Simulation summary

Within DFT (LDA), the (100) surface plane of As2Ga3P [C2] (17.8 Å thick layer) is found to have a CBM depth below vacuum of 4.36 eV.

The neutral point defect Va_S (next to 2 Re and 1 V) in MoReS8V2 [Pmm2] (24-atom host supercell, chemical potentials taken from the elemental phases) was studied in mBEEF (remark: doubtful: it includes the strain energy of another functional's geometry), where its formation energy E_f equals 2.61 eV.

Br6Li2Pd [P-31m] was studied in rVV10 (remark: without LO-TO splitting), where its highest-frequency Γ mode without LO–TO splitting equals 270 cm-1.

Within DFT-r2SCAN, the point defect S_O in CaO6TeZr [P312] (1 of 18 replaced) is found to have a substitutional energy of 2.97 eV.

The (110) surface plane of TaTi8 [I4/mmm] (18.4 Å thick layer) was studied in optPBE-vdW, where its DOS near E_F (about ±0.2 eV) equals 1.867 states/eV per atom.

Within DFT-HSE06, the point defect Pt_Mg in Mg2O4V [Fd-3m] (1 of 8 replaced) is found to have a DOS near E_F (about ±0.4 eV) of 0.003 states/eV per atom, a total magnetization of the cell of 4 μ_B and a maximum site-projected spin moment of 0.803 μ_B.

The (311) surface of CuSn2 [Fm-3m] (9.6 Å film) was studied in r2SCAN+SOC, where its calculated bandgap energy equals 0.00 eV.

Within r2SCAN+SOC, the (11-20) surface of Sc4InSnC2 [P-6m2] (6.6 Å film) (remark: doubtful) is found to have a DOS near E_F (about ±0.2 eV) of 0.281 states/eV per atom.